Relaxed structures from a DFT study of Sn on In's site next to interstitial H in InP (F-43m)

They can include metastable forms and reference structures, such as a clean host or a free molecule. Learned potentials proposed many of the starting structures, and made any amorphous part.

A periodic cell (HIn127P128Sn), relaxed in DD-r2SCAN (10.3% exact exchange):
257
Lattice="-11.784 11.784 11.784 11.784 -11.784 11.784 11.784 11.784 -11.784" pbc="T T T"
In 8.738 11.72 -8.738
P 10.325 10.294 -7.369
P 7.289 13.25 -7.29
In 5.891 5.891 -5.891
In 8.838 8.831 -5.89
In 5.837 11.776 -5.837
P 7.366 4.418 -4.42
P 4.416 7.36 -4.416
P 10.31 7.362 -4.418
P 7.36 10.303 -4.415
P 4.383 13.263 -4.383
In 14.724 5.893 -2.954
In 2.952 17.663 -2.953
In 11.785 2.947 -2.949
In 2.943 5.886 -2.944
In 8.837 5.889 -2.945
In 5.891 8.83 -2.941
In 11.782 8.84 -2.949
In 2.924 11.778 -2.924
In 8.835 11.78 -2.949
In 5.889 14.729 -2.939
P 7.366 1.475 -1.474
P 13.258 1.475 -1.474
P 4.411 4.407 -1.473
P 10.312 4.418 -1.474
P 16.199 4.423 -1.481
P 1.469 7.359 -1.47
P 7.361 7.356 -1.469
P 13.254 7.367 -1.478
P 4.416 10.306 -1.47
P 10.308 10.31 -1.475
P 1.459 13.258 -1.459
P 7.365 13.254 -1.473
P 4.42 16.2 -1.467
P 1.482 19.131 -1.482
In 11.787 0.008 0.008
In 17.678 0.006 0.006
In 2.937 2.91 -0.021
In 8.839 2.946 0
In 14.732 2.949 -0.003
In -0.007 5.889 0.006
In 5.885 5.882 0.001
In 11.784 5.893 -0.002
In 2.943 8.834 0.002
In 8.836 8.835 -0.002
In -0.008 11.78 0.008
In 5.891 11.782 -0.001
In 2.945 14.728 0.003
In 0.004 17.67 -0.004
Sn -0.151 0.15 0.15
P 7.366 -1.474 1.475
P 13.258 -1.474 1.475
P 4.421 1.467 1.467
P 10.31 1.476 1.476
P 16.202 1.475 1.475
P 1.489 4.415 1.459
P 7.363 4.416 1.473
P 13.257 4.418 1.47
P -1.476 7.365 1.475
P 4.421 7.366 1.473
P 10.31 7.363 1.471
P 1.473 10.309 1.475
P 7.366 10.31 1.471
P -1.476 13.257 1.476
P 4.42 13.255 1.474
P 1.474 16.201 1.475
P -1.467 19.146 1.467
P -1.957 1.956 1.957
H -2.783 2.782 2.783
In 11.785 -2.949 2.948
In 2.937 -0.022 2.91
In 8.839 -0.001 2.946
In 14.732 -0.003 2.949
In 5.89 2.942 2.943
In 11.786 2.945 2.945
In 2.952 5.894 2.945
In 8.837 5.89 2.944
In 14.723 5.894 2.945
In 0.003 8.835 2.949
In 5.894 8.839 2.946
In 11.78 8.838 2.944
In -2.946 11.781 2.945
In 2.949 11.782 2.948
In 8.837 11.783 2.945
In 0 14.729 2.946
In 5.893 14.728 2.947
In -2.943 17.678 2.943
In 2.948 17.675 2.945
In 0.021 20.63 2.91
In 0.063 3.046 3.046
In 17.667 2.953 2.953
In -2.954 5.9 2.953
P 7.366 -4.42 4.419
P 4.411 -1.473 4.408
P 10.312 -1.474 4.418
P 16.199 -1.481 4.424
P 1.489 1.459 4.415
P 7.363 1.472 4.416
P 13.257 1.47 4.418
P 4.421 4.418 4.418
P 10.309 4.414 4.415
P 16.192 4.424 4.425
P -4.425 7.375 4.425
P 1.481 7.369 4.424
P 7.365 7.364 4.418
P 13.251 7.363 4.416
P -1.47 10.31 4.418
P 4.427 10.315 4.422
P 10.308 10.31 4.418
P -4.415 13.258 4.415
P 1.473 13.255 4.418
P 7.367 13.256 4.42
P -1.473 16.204 4.416
P 4.419 16.202 4.419
P -4.418 19.147 4.418
P 1.472 19.157 4.408
P -1.466 4.494 4.494
In 5.891 -5.892 5.891
In 14.724 -2.954 5.893
In 2.943 -2.944 5.887
In 8.837 -2.945 5.889
In -0.007 0.006 5.889
In 5.885 0.001 5.883
In 11.784 -0.002 5.893
In 2.952 2.945 5.894
In 8.837 2.944 5.89
In 14.723 2.945 5.894
In -2.954 2.953 5.901
In -5.893 5.893 5.893
In 0.007 5.946 5.947
In 5.893 5.892 5.893
In 11.781 5.886 5.886
In -2.946 8.844 5.894
In 2.954 8.843 5.893
In 8.839 8.835 5.892
In -5.887 11.787 5.886
In 0.002 11.783 5.893
In 5.901 11.785 5.899
In -2.945 14.73 5.89
In 2.945 14.73 5.889
In -0.002 17.682 5.883
P 4.416 -4.417 7.36
P 10.31 -4.418 7.363
P 1.469 -1.47 7.359
P 7.361 -1.469 7.356
P 13.254 -1.478 7.367
P -1.476 1.475 7.365
P 4.421 1.473 7.366
P 10.31 1.471 7.363
P -4.425 4.424 7.375
P 1.481 4.423 7.369
P 7.365 4.418 7.364
P 13.251 4.416 7.364
P -7.364 7.364 7.364
P -1.479 7.4 7.401
P 4.423 7.367 7.368
P 10.311 7.356 7.357
P -4.416 10.317 7.364
P 1.477 10.313 7.367
P 7.376 10.311 7.373
P -7.357 13.257 7.356
P -1.471 13.257 7.363
P 4.417 13.257 7.363
P 1.469 16.206 7.356
In 8.838 -5.89 8.831
In 5.891 -2.941 8.83
In 11.782 -2.95 8.841
In 2.943 0.001 8.835
In 8.836 -0.002 8.835
In 0.003 2.949 8.835
In 5.894 2.946 8.839
In 11.78 2.944 8.839
In -2.946 5.894 8.845
In 2.954 5.893 8.843
In 8.839 5.892 8.835
In -5.88 8.831 8.831
In 5.897 8.84 8.84
In 11.807 8.817 8.818
In -8.818 11.76 8.818
In -2.944 11.787 8.839
In 2.949 11.785 8.841
In 8.873 11.762 8.846
In -5.892 14.728 8.835
In 5.89 14.729 8.831
In 0.006 8.86 8.86
P 10.325 -7.369 10.294
P 7.36 -4.415 10.303
P 4.416 -1.471 10.306
P 10.308 -1.475 10.31
P 1.473 1.475 10.309
P 7.366 1.471 10.31
P -1.47 4.418 10.311
P 4.427 4.422 10.315
P 10.308 4.417 10.31
P -4.416 7.363 10.317
P 1.477 7.367 10.314
P 7.376 7.373 10.311
P -7.348 10.302 10.302
P -1.474 10.324 10.325
P 4.425 10.314 10.314
P 10.385 10.306 10.307
P -10.307 13.182 10.307
P 7.369 13.243 10.294
In 8.738 -8.738 11.72
In 5.837 -5.837 11.776
In 2.924 -2.924 11.778
In 8.835 -2.949 11.781
In -0.008 0.008 11.78
In 5.891 -0.001 11.782
In -2.946 2.945 11.782
In 2.949 2.947 11.782
In 8.837 2.945 11.784
In -5.887 5.886 11.787
In 0.002 5.893 11.783
In 5.901 5.899 11.785
In -8.818 8.817 11.761
In -2.944 8.838 11.787
In 2.949 8.84 11.786
In 8.873 8.846 11.762
In -5.887 11.78 11.78
P -10.307 10.306 13.182
P 7.369 10.294 13.243
P 7.289 -7.29 13.25
P 4.383 -4.383 13.263
P 1.459 -1.46 13.258
P 7.365 -1.474 13.254
P -1.476 1.476 13.258
P 4.42 1.474 13.255
P -4.415 4.414 13.259
P 1.473 4.418 13.255
P 7.367 4.42 13.257
P -7.357 7.356 13.257
P -1.471 7.363 13.258
P 4.417 7.362 13.257
In 5.889 -2.939 14.729
In 2.945 0.003 14.728
In 0 2.946 14.729
In 5.893 2.947 14.728
In -2.945 5.89 14.731
In 2.945 5.889 14.73
In -5.892 8.835 14.729
In 5.89 8.831 14.729
P 4.42 -1.467 16.2
P 1.474 1.475 16.202
P -1.473 4.416 16.204
P 4.419 4.418 16.202
P 1.469 7.356 16.206
In 2.952 -2.953 17.663
In 0.004 -0.004 17.67
In -2.943 2.942 17.678
In 2.948 2.944 17.676
In -0.002 5.882 17.683
P 1.482 -1.482 19.131
P -1.467 1.467 19.146
P -4.418 4.418 19.147
P 1.472 4.407 19.157
In 0.021 2.91 20.63

A periodic cell (HIn127P128Sn, charge +2), relaxed in r2SCAN:
257
Lattice="-11.8135 11.8135 11.8135 11.8135 -11.8135 11.8135 11.8135 11.8135 -11.8135" pbc="T T T"
In 11.816 8.864 -8.853
In 8.865 11.812 -8.858
P 7.39 7.378 -7.378
P 13.291 7.386 -7.381
P 10.337 10.339 -7.381
P 7.387 13.289 -7.38
In 11.811 5.91 -5.91
In 8.857 8.868 -5.908
In 5.907 11.822 -5.903
P 4.431 7.379 -4.426
P 10.336 7.39 -4.435
P 7.379 10.343 -4.427
In 5.905 2.958 -2.957
In 8.85 5.919 -2.973
In 14.765 5.911 -2.968
In 5.901 8.865 -2.956
In 11.811 8.866 -2.962
In 8.858 11.821 -2.957
In 5.908 14.771 -2.955
In 2.954 5.906 -2.95
In 2.976 17.758 -2.925
P 1.477 1.483 -1.471
P 19.199 1.48 -1.476
P 4.432 4.429 -1.473
P 10.336 4.429 -1.507
P 16.268 4.447 -1.504
P 1.478 7.382 -1.475
P 7.382 7.385 -1.48
P 13.292 7.387 -1.483
P 4.427 10.341 -1.478
P 10.34 10.345 -1.483
P 1.477 13.299 -1.479
P 7.379 13.293 -1.48
P 4.422 16.24 -1.479
P 1.479 19.203 -1.457
In 14.827 2.939 -0.066
In 0.005 0.013 0.013
In 5.906 0.005 0.005
In 2.953 2.959 0.005
In 8.853 2.978 -0.039
In 0 5.908 0.002
In 5.901 5.914 -0.006
In 11.793 5.911 -0.047
In 2.949 8.863 -0.003
In 8.849 8.882 -0.023
In 14.761 8.862 -0.002
In -0.004 11.815 0.003
In 5.901 11.82 -0.005
In 2.95 14.771 0.01
In 0.002 17.725 0.023
P 10.293 1.413 1.413
P 13.331 4.45 1.417
P 1.477 -1.471 1.483
P 19.199 -1.476 1.481
P -1.48 1.482 1.482
P 4.432 1.48 1.481
P 16.249 1.472 1.472
P 1.476 4.431 1.478
P 7.388 4.425 1.48
P -1.475 7.383 1.478
P 4.428 7.385 1.476
P 10.348 7.399 1.453
P 16.224 7.383 1.489
P 1.477 10.341 1.474
P 7.38 10.342 1.474
P -1.478 13.287 1.482
P 4.428 13.292 1.476
P 1.476 16.243 1.485
P 7.38 16.243 1.474
P -1.477 19.2 1.486
In 12.165 2.567 2.569
In 14.827 -0.066 2.939
In 17.743 2.94 2.941
In 8.776 6.024 2.883
In 5.876 8.891 2.944
In 11.783 8.891 2.946
In 8.849 11.831 2.943
In 5.905 -2.957 2.958
In 2.953 0.005 2.959
In 8.853 -0.039 2.978
In 0.001 2.955 2.955
In 5.894 2.959 2.959
In -2.947 5.907 2.955
In 2.946 5.912 2.95
In 14.793 5.878 2.969
In 0 8.862 2.951
In -2.957 11.809 2.957
In 2.944 11.823 2.951
In -0.004 14.766 2.959
In 5.904 14.77 2.952
In -2.951 17.716 2.959
In 2.953 17.722 2.96
H 11.111 3.937 3.933
P 4.432 -1.474 4.429
P 10.336 -1.507 4.43
P 16.268 -1.504 4.447
P 1.476 1.478 4.432
P 7.388 1.48 4.425
P -1.476 4.429 4.429
P 4.422 4.431 4.431
P 16.273 4.431 4.431
P -4.426 7.386 4.428
P 1.475 7.385 4.429
P 7.345 7.416 4.444
P 13.279 7.386 4.446
P -1.476 10.336 4.428
P 4.417 10.351 4.435
P 10.334 10.359 4.432
P 1.473 13.293 4.432
P 7.382 13.295 4.431
P -1.478 16.242 4.433
P 4.43 16.244 4.43
P 13.332 1.417 4.451
P 10.142 4.671 4.671
In 11.811 -5.91 5.91
In 8.85 -2.974 5.919
In 14.765 -2.969 5.912
In 2.954 -2.95 5.907
In 0 0.002 5.908
In 5.901 -0.006 5.914
In 11.793 -0.048 5.911
In -2.947 2.955 5.907
In 2.946 2.95 5.912
In 14.794 2.969 5.879
In -5.88 5.917 5.917
In 0.002 5.902 5.902
In 5.875 5.91 5.911
In -2.948 8.863 5.906
In 2.946 8.862 5.903
In 8.84 8.9 5.884
In -5.909 11.815 5.908
In -0.001 11.811 5.902
In 5.907 11.818 5.903
In -2.957 14.766 5.903
In 2.956 14.766 5.902
In 5.904 17.718 5.906
In 8.776 2.882 6.024
Sn 11.843 6.02 6.02
P 7.389 -7.378 7.378
P 13.291 -7.381 7.386
P 4.431 -4.426 7.38
P 10.336 -4.435 7.39
P 1.478 -1.475 7.382
P 7.382 -1.48 7.385
P 13.292 -1.484 7.387
P -1.475 1.478 7.383
P 4.428 1.475 7.386
P 10.348 1.453 7.399
P 16.225 1.489 7.383
P -4.426 4.427 7.386
P 1.475 4.428 7.385
P 7.345 4.443 7.415
P 13.279 4.446 7.387
P -7.372 7.387 7.387
P -1.48 7.374 7.374
P 4.42 7.389 7.389
P 10.326 7.436 7.436
P -4.432 10.337 7.379
P 1.473 10.336 7.381
P 7.384 10.342 7.394
P -7.383 13.294 7.382
P -1.479 13.288 7.377
P 4.432 13.291 7.382
P -4.433 16.242 7.379
P 1.478 16.245 7.377
In 0.004 8.841 8.841
In -2.958 11.818 8.849
In 2.96 11.805 8.848
In 0.007 14.759 8.838
In 5.923 14.763 8.843
In 11.816 -8.853 8.864
In 8.857 -5.908 8.868
In 5.901 -2.956 8.865
In 11.81 -2.962 8.866
In 2.949 -0.003 8.863
In 8.848 -0.023 8.882
In 14.761 -0.002 8.862
In 5.876 2.943 8.891
In 11.783 2.946 8.891
In 0 2.951 8.862
In -2.948 5.906 8.863
In 2.946 5.903 8.862
In 8.84 5.883 8.9
In -5.895 8.871 8.871
In 5.901 8.859 8.86
In 11.851 8.915 8.915
In -8.85 11.832 8.872
In 8.864 11.826 8.862
P 10.337 -7.381 10.34
P 7.379 -4.428 10.343
P 4.427 -1.479 10.341
P 10.339 -1.483 10.345
P 1.477 1.474 10.341
P 7.38 1.474 10.342
P -1.476 4.428 10.336
P -4.432 7.379 10.337
P 1.473 7.38 10.336
P 7.384 7.393 10.342
P -7.382 10.341 10.341
P -1.496 10.306 10.306
P 4.43 10.336 10.336
P -4.433 13.289 10.335
P 1.478 13.284 10.327
P 4.417 4.434 10.351
P 10.334 4.432 10.359
P 10.33 10.353 10.353
In 0.008 11.747 11.747
In 8.865 -8.858 11.813
In 5.907 -5.903 11.823
In 8.858 -2.958 11.821
In -0.004 0.003 11.816
In 5.901 -0.005 11.82
In 8.849 2.943 11.831
In -2.957 2.957 11.81
In 2.944 2.951 11.823
In -5.909 5.908 11.815
In -0.001 5.902 11.811
In 5.907 5.903 11.818
In -2.958 8.849 11.818
In 2.96 8.847 11.805
In -8.85 8.872 11.832
In 8.864 8.862 11.826
In 5.918 11.805 11.806
P 7.386 -7.38 13.289
P 1.477 -1.479 13.299
P 7.379 -1.48 13.293
P -1.478 1.482 13.288
P 4.428 1.476 13.292
P 1.473 4.432 13.293
P 7.382 4.431 13.295
P -7.383 7.381 13.294
P -1.479 7.377 13.288
P 4.432 7.382 13.291
P -4.433 10.335 13.289
P 1.478 10.327 13.284
In 5.908 -2.955 14.771
In 2.95 0.01 14.771
In -0.004 2.959 14.767
In 5.904 2.952 14.77
In -2.957 5.903 14.766
In 2.956 5.902 14.766
In 0.007 8.838 14.759
In 5.923 8.843 14.764
P 4.422 -1.48 16.241
P 1.476 1.485 16.243
P 7.379 1.473 16.243
P -1.477 4.433 16.242
P 4.43 4.43 16.244
P -4.433 7.379 16.242
P 1.478 7.376 16.245
In 0.002 0.023 17.725
In -2.951 2.959 17.717
In 2.953 2.96 17.722
In 5.904 5.906 17.719
In 2.976 -2.925 17.758
P 1.479 -1.457 19.203
P -1.477 1.486 19.2

A periodic cell (HIn127P128Sn), relaxed in r2SCAN:
257
Lattice="-11.8135 11.8135 11.8135 11.8135 -11.8135 11.8135 11.8135 11.8135 -11.8135" pbc="T T T"
In 8.759 11.748 -8.759
P 10.351 10.319 -7.387
P 7.308 13.283 -7.308
In 5.906 5.905 -5.906
In 8.86 8.853 -5.904
In 5.851 11.806 -5.852
P 7.384 4.429 -4.431
P 4.427 7.378 -4.427
P 10.336 7.381 -4.429
P 7.378 10.329 -4.426
P 4.394 13.296 -4.394
In 11.815 2.955 -2.956
In 2.951 5.901 -2.951
In 8.859 5.904 -2.952
In 14.761 5.907 -2.961
In 11.812 8.863 -2.957
In 8.857 11.81 -2.956
In 2.959 17.708 -2.959
In 5.905 8.852 -2.948
In 2.931 11.807 -2.931
In 5.904 14.766 -2.947
P 7.384 1.479 -1.478
P 13.291 1.479 -1.477
P 4.422 4.419 -1.476
P 10.338 4.429 -1.477
P 16.239 4.435 -1.485
P 1.473 7.377 -1.473
P 7.38 7.375 -1.473
P 13.287 7.386 -1.481
P 4.427 10.332 -1.474
P 10.334 10.336 -1.478
P 1.463 13.291 -1.463
P 7.384 13.287 -1.477
P 4.431 16.241 -1.471
P 1.485 19.18 -1.485
In 11.817 0.008 0.008
In 17.723 0.006 0.007
In 2.945 2.918 -0.022
In 8.861 2.953 0
In 14.769 2.956 -0.003
In -0.007 5.904 0.007
In 5.9 5.897 0.001
In 11.814 5.907 -0.002
In 2.95 8.856 0.002
In 8.858 8.857 -0.002
In -0.008 11.81 0.008
In 5.906 11.811 -0.001
In 2.952 14.765 0.003
In 0.004 17.714 -0.004
Sn -0.153 0.152 0.152
P 7.384 -1.478 1.479
P 13.291 -1.477 1.479
P 4.433 1.471 1.471
P 10.336 1.479 1.48
P 16.243 1.479 1.479
P 1.494 4.426 1.463
P 7.382 4.427 1.476
P 13.29 4.429 1.474
P -1.479 7.383 1.479
P 4.432 7.385 1.477
P 10.336 7.382 1.475
P 1.477 10.335 1.479
P 7.384 10.336 1.475
P -1.48 13.291 1.48
P 4.431 13.288 1.477
P 1.477 16.242 1.479
P -1.471 19.194 1.471
P -1.956 1.955 1.956
H -2.784 2.783 2.784
In 2.945 -0.022 2.918
In 0.021 20.681 2.918
In 11.815 -2.957 2.955
In 8.861 -0.001 2.954
In 14.769 -0.004 2.956
In 5.905 2.95 2.95
In 11.815 2.952 2.953
In 17.711 2.96 2.961
In -2.961 5.915 2.961
In 2.96 5.909 2.953
In 8.859 5.905 2.952
In 14.76 5.909 2.953
In 0.003 8.857 2.956
In 5.909 8.861 2.954
In 11.81 8.86 2.951
In -2.953 11.811 2.953
In 2.956 11.812 2.955
In 8.86 11.813 2.952
In 0 14.766 2.954
In 5.908 14.765 2.954
In -2.95 17.722 2.95
In 2.956 17.72 2.952
In 0.064 3.054 3.054
P 7.384 -4.431 4.43
P 4.422 -1.477 4.419
P 10.338 -1.478 4.429
P 16.239 -1.485 4.435
P 1.494 1.462 4.427
P 7.382 1.476 4.427
P 13.29 1.474 4.429
P 4.432 4.429 4.429
P 10.335 4.425 4.426
P 16.233 4.436 4.436
P -4.436 7.393 4.436
P 1.484 7.387 4.435
P 7.384 7.382 4.429
P 13.284 7.382 4.428
P -1.474 10.336 4.429
P 4.438 10.341 4.433
P 10.334 10.336 4.429
P -4.426 13.291 4.426
P 1.477 13.288 4.429
P 7.386 13.29 4.431
P -1.477 16.244 4.427
P 4.431 16.242 4.43
P -4.43 19.194 4.429
P 1.476 19.204 4.419
P -1.47 4.505 4.505
In 5.906 -5.906 5.905
In 2.951 -2.951 5.902
In 8.859 -2.952 5.904
In 14.761 -2.962 5.908
In -0.007 0.006 5.904
In 5.9 0.001 5.897
In 11.814 -0.002 5.908
In -2.961 2.96 5.915
In 2.96 2.953 5.909
In 8.859 2.951 5.905
In 14.76 2.953 5.909
In -5.908 5.908 5.908
In 5.908 5.907 5.907
In 11.81 5.901 5.901
In -2.953 8.867 5.909
In 2.961 8.865 5.908
In 8.861 8.857 5.906
In -5.902 11.816 5.901
In 0.002 11.812 5.908
In 5.916 11.815 5.913
In -2.952 14.767 5.905
In 2.952 14.767 5.904
In -0.002 17.727 5.897
In 0.007 5.961 5.962
P 4.427 -4.428 7.379
P 10.336 -4.429 7.381
P 1.473 -1.474 7.377
P 7.38 -1.473 7.375
P 13.287 -1.482 7.386
P -1.479 1.479 7.383
P 4.432 1.477 7.385
P 10.336 1.475 7.382
P -4.436 4.435 7.393
P 1.484 4.435 7.387
P 7.384 4.429 7.383
P 13.284 4.427 7.382
P -7.383 7.382 7.383
P -1.483 7.419 7.419
P 4.434 7.386 7.386
P 10.336 7.375 7.375
P -4.428 10.342 7.382
P 1.481 10.339 7.386
P 7.394 10.337 7.391
P -7.375 13.29 7.375
P -1.475 13.291 7.382
P 4.428 13.29 7.381
P 1.472 16.246 7.375
In 11.836 8.84 8.84
In -8.841 11.791 8.84
In 8.86 -5.905 8.853
In 11.812 -2.957 8.863
In 5.905 -2.948 8.852
In 2.95 0.001 8.857
In 8.858 -0.002 8.857
In 0.003 2.956 8.857
In 5.909 2.953 8.861
In 11.81 2.951 8.861
In -2.953 5.909 8.867
In 2.961 5.907 8.865
In 8.861 5.906 8.857
In -5.895 8.854 8.854
In 0.006 8.882 8.882
In 5.912 8.862 8.862
In -2.952 11.817 8.861
In 2.957 11.815 8.863
In 8.895 11.791 8.868
In -5.907 14.765 8.857
In 5.904 14.766 8.853
P 10.351 -7.387 10.319
P 7.378 -4.426 10.329
P 4.427 -1.474 10.332
P 10.334 -1.478 10.336
P 1.477 1.479 10.335
P 7.384 1.475 10.336
P -1.474 4.429 10.336
P 4.438 4.433 10.341
P 10.334 4.428 10.336
P -4.428 7.382 10.343
P 1.481 7.386 10.339
P 7.394 7.391 10.337
P -7.367 10.328 10.328
P 4.436 10.34 10.34
P 10.41 10.333 10.333
P -10.333 13.216 10.333
P 7.387 13.276 10.319
P -1.478 10.35 10.35
In 8.759 -8.76 11.749
In 5.851 -5.852 11.806
In 8.857 -2.956 11.81
In 2.931 -2.931 11.808
In -0.008 0.008 11.81
In 5.906 -0.001 11.811
In -2.953 2.952 11.811
In 2.956 2.955 11.812
In 8.86 2.952 11.813
In -5.902 5.901 11.817
In 0.002 5.907 11.813
In 5.916 5.913 11.815
In -8.841 8.84 11.791
In -2.952 8.861 11.817
In 2.957 8.863 11.815
In 8.895 8.868 11.792
In -5.901 11.809 11.809
P -10.333 10.333 13.216
P 7.308 -7.308 13.283
P 4.394 -4.394 13.296
P 1.463 -1.463 13.291
P 7.384 -1.477 13.287
P -1.48 1.479 13.291
P 4.431 1.477 13.288
P -4.426 4.425 13.292
P 1.477 4.429 13.289
P 7.386 4.431 13.29
P -7.375 7.375 13.29
P -1.475 7.382 13.291
P 4.428 7.381 13.29
P 7.387 10.319 13.276
In 5.904 -2.947 14.766
In 2.952 0.003 14.765
In 0 2.953 14.766
In 5.908 2.954 14.765
In -2.952 5.905 14.768
In 2.952 5.904 14.767
In -5.907 8.857 14.766
In 5.904 8.853 14.767
P 4.431 -1.471 16.241
P 1.477 1.479 16.242
P -1.477 4.427 16.245
P 4.431 4.429 16.243
P 1.472 7.375 16.247
In 2.959 -2.96 17.708
In 0.004 -0.004 17.715
In -2.95 2.95 17.722
In 2.956 2.952 17.72
In -0.002 5.897 17.727
P 1.485 -1.486 19.18
P -1.471 1.471 19.194
P -4.43 4.429 19.195
P 1.476 4.419 19.204
In 0.021 2.918 20.681
